DFT results

1. silicon carbide (space group F-43m, No. 216), phosphorus on the carbon sublattice at the C-core Lomer dislocation, Burgers vector 1/2⟨110⟩, line along ⟨110⟩, glide plane (001), core structure: 5/7 ring, one defect per 12.3 Å of line: DFT (r2SCAN) (remark: the crystal between the cell's cores is strongly sheared) distance from P to its nearest atom (in the bulk, charge +1) 2.15 Å, Löwdin charge of P (in the bulk, charge +1) -0.09 e